| formula | symmetry | system | method | surface formation energy [J m⁻²] |
|---|---|---|---|---|
| Cr2Al intermetallic | P-3m1 | (10-10) face, 7.0 Å thick | PBEsol | 3.3 |
| lanthanum gallium oxide La3GaO | C2/m | (010) face, 8.7 Å thick | PBEsol | 0.9 |